MgNi$_2$H$_3$ (#139) by DFT-r2SCAN -> first-stage gravimetric H$_2$ release capacity 0.70 %
LiAlH$_4$ (#30) by DFT-r2SCAN -> first-stage gravimetric H$_2$ release capacity 5.31 %